{"formula": "12H polytype of cadmium iodide", "sg": "No. 164", "case": "2D sheet, layer count 2", "xc": "r2SCAN+D4", "ionisation energy [eV]": 6.66}
{"formula": "rhombohedral InGe6Te8", "sg": "No. 148", "xc": "r2SCAN+rVV10", "DOS within ~0.4 eV of E_F [states/eV per atom]": 0.344}
{"formula": "orthorhombic Nb5Ru6Pt", "sg": "No. 71", "xc": "HISS", "DOS within ~0.4 eV of E_F [states/eV per atom]": 0.389}
{"formula": "Sr2CdAs2", "sg": "Cmc21", "case": "neutral Cd vacancy, 30-atom cell", "xc": "DFT (PBEsol)", "calculated widest gap in the density of states around E_F [eV]": 0.688, "calculated electronic gap between occupied and empty levels [eV]": 0.000}
{"formula": "tetragonal Ag2SiAs2(110) surface", "sg": "No. 122", "case": "12.0 Å thick", "xc": "r2SCAN+D3(BJ)-ATM", "electron affinity χ [eV]": 3.99}
{"formula": "orthorhombic Ga5SbAs2Se3", "sg": "No. 25", "xc": "HSE06 hybrid DFT", "bulk modulus B [GPa]": 46}
{"formula": "rhombohedral Sr2NiCu(11-20) surface", "sg": "No. 160", "case": "8.3 Å thick", "xc": "r2SCAN meta-GGA", "mean nearest-neighbor separation [Å]": 2.662, "film thickness measured between the outermost atomic centers [Å]": 6.274, "minimum interatomic distance [Å]": 2.290}
{"formula": "tetragonal Sc4RuCo(100) surface", "sg": "No. 97", "case": "6.3 Å thick", "xc": "r2SCAN+rVV10", "DOS within ~0.2 eV of E_F [states/eV per atom]": 0.917}